Simulation summary

r2SCAN+rVV10//rev-vdW-DF2 gives CH₃CO(a) → CH₃(a) + CO(a) on the cobalt (0001) surface (remark: not checked against measurements) a reaction energy (each species adsorbed separately) of -0.47 eV. r2SCAN gives interstitial H in amorphous In-Ga oxide (In:Ga = 1:5) (180-atom sample no. 2) (remark: a learned potential made the glass; not checked against measurements) a mean energy over all O sites, relative to the most stable form found (charge +1) of 0.92 eV and a standard deviation of the energy over all O sites (charge +1) of 0.35 eV. ωB97M-V//ωB97X-D3(BJ) predicts that the reaction CHCl(g) → CCl(g) + H(g) (remark: not checked against measurements; a ground state's spin is unsure) has a bond dissociation energy at 0 K of 3.37 eV. transition-state theory on CCSD(T)//PBE0-D3(BJ) predicts that the gas-phase reaction AsH2(NH2) → AsH + NH3 (remark: not checked against measurements; the products need a change of spin) has a log10 of the high-pressure rate constant in s⁻¹ (200 °C) of -8.6, a log10 of the high-pressure rate constant in s⁻¹ (300 °C) of -4.8 and a log10 of the high-pressure rate constant in s⁻¹ (400 °C) of -2.0. HSE06 gives Hf on Al's site in zinc-blende AlAs (F-43m) (with the pure elements as reservoirs) (remark: a hybrid suits this metal reservoir poorly; not checked against measurements) a formation energy with Fermi level in mid gap of 0.89 eV, a most stable charge with Fermi level in mid gap of 1 e, a formation energy with Fermi level at valence band top (charge +1) of -0.16 eV and a formation energy with Fermi level at valence band top (charge 0) of 1.63 eV. r2SCAN with a full core hole predicts that an O atom (neighbours Zn at 1.92 Å (which has 4 O), Zn at 2.03 Å (4 O), In at 2.09 Å (6 O), In at 2.28 Å (6 O); 1.77 Å from the defect) at an O vacancy (charge +2; the missing O was bonded to 1 In, 1 Ga and 2 Zn; nearest metals Zn at 1.6 Å, In at 2.3 Å, Zn at 2.3 Å, Ga at 2.7 Å and In at 3.4 Å) in amorphous InGaZnO4 (cooled at 270 K/ps) (1 eV broadening, energy scale calibrated to ZnO's measured peak) (remark: such values missed their lab check; a learned potential made the glass) has an onset of the O K-edge absorption (where the cross-section reaches 0.25 Mb) of 531.86 eV, a centroid of the O K-edge absorption (over 528 to 548 eV) of 538.53 eV, a peak energy of the O K-edge absorption (1st of 3 peaks) of 533.7 eV, a peak energy of the O K-edge absorption (2nd of 3 peaks) of 537.0 eV and a peak energy of the O K-edge absorption (3rd of 3 peaks) of 541.7 eV. rev-vdW-DF2 predicts that Mo(PF₂)₂(PF₃)₂(a) → Mo(PF₂)₂(PF₃)(a) + PF₃(a) on the molybdenum (110) surface (remark: this method missed its lab check; only an estimate, as no saddle converged) has an activation barrier from the adsorbed reactant of 0.59 eV. CCSD(T)//ωB97X-D3(BJ) gives the gas-phase dissociative ionization e⁻ + pyrazine → C4H3N2⁺ (SMILES [c]1cnccn1) + H + 2 e⁻ a thermochemical threshold energy at 0 K of 12.52 eV. r2SCAN+rVV10 gives a single Rh adatom on the Rh_0.75Ta_0.25 surface alloy on Rh(111) (alloyed in the top layer only) (remark: not checked against measurements; the program warned about an electronic state; the slab's magnetism may be an artefact; the added element's arrangement is assumed) a hopping diffusion barrier in the easiest direction of 0.594 eV. BEEF-vdW on rev-vdW-DF2 geometries gives an ordered monolayer of the carboxylic acid C13H26O2 (R-COOH → RCOO* + ½ H2, R = dodecyl) on bare W(110) (remark: this kind of calculation missed its lab check; at one density or more, a carboxylate has bent over, and binds through its carbon too; at one density or more, a packing with broken molecules is lower, so the layer may not last) a packing density with the lowest energy per molecule (out of 3.54, 4.04 and 4.72) of 4.72 molecules/nm². PBEsol (partly with r2SCAN force constants) + T-matrix and Boltzmann transport predicts that Pd on Ge's site in diamond-cubic Ge (Fd-3m) (neutral) (remark: the same calculation in r2SCAN missed its lab check; the change in the bonds probably reaches beyond the atoms calculated; rough, as its electronic state depends on the k-points; the host's gap nearly or wholly closes in this functional; rough, as an atom is too loosely held to be harmonic; the force constants are rough) has a threshold defect concentration (lowering the lattice thermal conductivity at 300 K by 10%) of 4e+17 cm⁻³ and a threshold defect concentration (lowering the lattice thermal conductivity at 300 K by 50%) of 2.5e+19 cm⁻³. r2SCAN with HSE06 band edges predicts that the Cd_C defect in diamond (C) (remark: such peaks were too low in GaN) has an emission peak if radiative (hole capture at charge -1) of 2.62 eV.